At the r2SCAN meta-GGA level, Zn2AlSiP4 (space group I-42m) shows a ΔH$_f$ of -0.38 eV/atom. According to r²SCAN+rVV10, NaTlCl$_4$ (space group I-42m) has a ΔH$_f$ of -1.28 eV/atom. According to r2SCAN meta-GGA, Ba$_3$Cd (space group Cmcm) has a ΔH$_f$ of -0.18 eV/atom. According to r²SCAN+rVV10, Heusler Pd$_2$HfAl (space group Fm-3m) has a ΔH$_f$ of -0.83 eV/atom. According to r2SCAN meta-GGA, Ti$_2$W$_4$Tc (space group I4/mmm) has a ΔH$_f$ of -0.19 eV/atom. At the r²SCAN+rVV10 level, RbAuSe (space group Pmma) shows a ΔH$_f$ of -0.81 eV/atom. At the r2SCAN meta-GGA level, KRh2Ge2 (space group I4/mmm) shows a ΔH$_f$ of -0.50 eV/atom. According to rev-vdW-DF2, K4H3(OH) (space group Amm2) has a ΔH$_f$ of -0.65 eV/atom. According to r²SCAN+rVV10, Sc$_3$SnB (space group Pm-3m) has a ΔH$_f$ of -0.70 eV/atom. According to r²SCAN+rVV10, S$_3$O$_8$ (space group P1) has a ΔH$_f$ of -1.10 eV/atom. According to rev-vdW-DF2, NaH (space group P63/mmc) has a ΔH$_f$ of -0.23 eV/atom. Measurements on NaH (rock-salt, Fm-3m) find a formation enthalpy of -13.7 kcal/mol (298 K). At the r2SCAN meta-GGA level, Mo$_4$SiP (space group P4/mcc) shows a ΔH$_f$ of -0.33 eV/atom. At the r2SCAN meta-GGA level, TlLaSe$_2$ (space group R-3m) shows a ΔH$_f$ of -1.67 eV/atom. At the r2SCAN meta-GGA level, LiMg$_2$Ni$_2$Sb$_2$ (space group R3m) shows a ΔH$_f$ of -0.30 eV/atom. At the r2SCAN meta-GGA level, NbMoSb (space group I4/mmm) shows a ΔH$_f$ of -0.08 eV/atom. At the r²SCAN+rVV10 level, CsTiI$_3$ (space group P6$_3$/mmc) shows a ΔH$_f$ of -1.31 eV/atom. According to r²SCAN+U, ZnCrF$_6$ (space group R-3) has a ΔH$_f$ of -2.64 eV/atom. At the r²SCAN+rVV10 level, m-gallium monotelluride shows a ΔH$_f$ of -0.42 eV/atom. In experiments on it, the formation enthalpy is -0.40835 eV/atom (298 K, calorimetry). At the r2SCAN meta-GGA level, KCu3S2 (space group C2/m) shows a ΔH$_f$ of -0.57 eV/atom. According to r²SCAN+rVV10, ZnGa2ZrN4 (space group R3m) has a ΔH$_f$ of -0.93 eV/atom. According to r²SCAN+rVV10, K$_2$SiTe$_3$ (space group C2/m) has a ΔH$_f$ of -0.76 eV/atom. According to DFT (PBEsol), AcTh$_2$ (space group I4/mmm) has a ΔH$_f$ of 0.11 eV/atom. According to r²SCANh, NaLiCo$_2$S$_4$ (space group P-3m1) has a ΔH$_f$ of -0.89 eV/atom. At the r²SCAN+rVV10 level, CaPb$_2$I$_6$ (space group P-31m) shows a ΔH$_f$ of -1.10 eV/atom.